First-principles data

Formula; Space group; System; Method; Result
intermetallic MgRhGa; P31m; neutral vacant rhodium site (VRh) (next to 6 Ga and 3 Mg), 27-atom simulation cell; PBEsol; N(E) within ~0.4 eV of E_F 0.404 states/eV per atom
intermetallic MgMnAu₂; P4/mmm; -; PBEsol+DMFT; "largest persistent d-electron local moment in the paramagnet 3.766 Bohr magnetons; maximum instantaneous local moment of a d shell 3.855 Bohr magnetons"
CuPS; Pnma; tellurium incorporated on the phosphorus sublattice (TeP), sublattice concentration 1/8; HSE06; N(E) within ~0.4 eV of E_F 0.083 states/eV per atom
PdRh₃Ni₄As₂P₂; I4mm; -; PET-OMat-S (machine-learned potential); "transverse elastic wave velocity in the polycrystal 2.513 km s⁻¹; Debye temperature from elastic wave velocities 359.1 K"